Simulation summary

r2SCAN+rVV10 gives TaS2Br2 [C2/m] a density of 5.57 g/cm³, an energy above competing phases of 21 meV/atom and a cohesive energy of 4.44 eV/atom. r²SCAN gives orthorhombic K3NbO3(O2) [Pnma, no. 62] a density of 2.97 g/cm³, an energy above competing phases of 59 meV/atom and a cohesive energy of 4.66 eV/atom.